Calculated properties

* ordered Ge0.0625Si0.9375 [No. 8], v(Si) (q = 0) defect (site 14 of 15), 48-atom cell: LAK (remark: doubtful: the moment doesn't fit the electron count, so bands are partly filled on this k-mesh) calculated gap between filled and empty levels 0.000 eV
* ordered Hf0.5Zr0.5O2 [No. 59]: SevenNet-l3i5 (machine-learned potential) formation energy -3.40 eV/atom
* MgI2, Cl substituting for I in a sheet, 1 in 24: PBE electron affinity 2.83 eV
* NaBiTi2O6 [R3], neutral Na-on-Ti antisite (6-fold site), 30-atom cell: PBE0 (remark: doubtful) calculated widest gap near the Fermi level 1.508 eV [experiment: undoped Na0.5Bi0.5TiO3 (alloy, R3c): optical gap 3.03 eV (ceramic, direct-gap Tauc plot, UV-visible Tauc plot)]